First-principles data

| formula | case | theory | remark | result |
|---|---|---|---|---|
| clean ruthenium (0001) surface | reaction Ru(C6H6)(chd) → Ru(chd)* + C6H6* (Ru(C6H6)(chd) = (benzene)(1,3-cyclohexadiene)ruthenium) at a full inhibitor layer of acetylacetone (enol) (bound by Hacac → C5H7O2* + ½ H2; 2.5 per nm²), A = 1.57 nm² per cell | rev-vdW-DF2//r2SCAN+rVV10 | not checked against measurements; from a constrained structure, not a true saddle; the inhibitors move aside, over an unknown barrier; the true top may be higher | TS energy relative to separated reactants 1.81 eV; reaction barrier from the adsorbed state 2.57 eV; ΔE‡ shift of the TS level by the inhibitor (inhibited − uninhibited, best site on each) 4.37 eV |
| SiClI3* on Si-terminated CoSi2(111) | - | rev-vdW-DF2 | this method missed its lab check on binding energies | harmonic ΔG_ads at 200 °C, 10 Pa 0.67 eV; harmonic ΔG_ads at 300 °C, 10 Pa 0.94 eV; harmonic ΔG_ads at 400 °C, 10 Pa 1.21 eV |
| single titanium atom substituted into the rhodium lattice 3.7 Å beneath the (100) face | - | r2SCAN+rVV10 on rescaled rev-vdW-DF2 geometries | the same calculation in rev-vdW-DF2 missed its lab check on pure metals | reaction energy ΔE for host + Ti(s) → Ti-substituted host + Rh(s) -2.34 eV |
| amorphous In-Zn oxide (In:Zn = 1:3) | O atom (bonded to 2 In and 2 Zn; 3.48 Å from the defect) at an O vacancy holding one H (charge -1; as H on metal; the missing O was bonded to 2 In and 2 Zn; nearest metals Zn at 1.8 Å, In at 2.0 Å, In at 2.3 Å, Zn at 2.4 Å and Zn at 3.3 Å) | HSE06 on r2SCAN geometries | such values missed their lab check; a learned potential made the glass; it may ionize in a larger cell; metals trap two of the electrons, and in HSE06 such forms are almost never as stable as charge +1 | NQCC C_Q for ¹⁷O -3.66 MHz |